DFT results

compound & symmetry & system & functional & result \\
\hline
Bi2 Pt1 Ru1 Zr2 & No. 122 & - & r²SCAN & polaron mass for holes 0.64 m0 \\
SrFeCuAs2 & I-4m2 & - & r2SCAN+SOC & orbital moment μL of Fe with magnetisation parallel to [1 −1 0] 0.068 μ_B; orbital moment μL of Fe with magnetisation parallel to [110] 0.067 μ_B \\
Mn1 Rh2 Zr3 & No. 65 & - & r2SCAN+SOC & magnetic anisotropy energy density 0.053 MJ/m³; anisotropy energy E_ani 0.035 meV per magnetic atom; μ₀H_a 0.53 T; magnetic hardness parameter κ 1.03; upper limit of the energy product 12 kJ/m³ \\
Au1 C2 V4 Zn1 & No. 187 & - & r²SCAN & electric field gradient (EFG) Vzz at carbon nuclei 0.11 ×10²¹ V/m² \\
Nb1 Ni1 Si2 & No. 129 & - & r2SCAN+SOC & magnetic anisotropy energy density 0.33 MJ/m³; anisotropy energy E_ani 0.11 meV per magnetic atom \\
Ge1 S2 Se2 Sr2 & No. 40 & free carriers (electrons) & r2SCAN+SOC & thermopower S with 1e+21 carriers/cm³ at 600 K -30 μV/K \\
Li1 N8 Na4 Np3 & No. 166 & - & r²SCAN & E_above_hull 78 meV/atom \\
Hf2N2Se & P63/mmc & holes & HSE06+SOC & thermopower S with 1e+18 carriers/cm³ at 600 K 565 μV/K; thermopower S with 1e+19 carriers/cm³ at 600 K 368 μV/K; thermopower S with 1e+20 carriers/cm³ at 600 K 184 μV/K; thermopower S with 1e+21 carriers/cm³ at 600 K 67 μV/K \\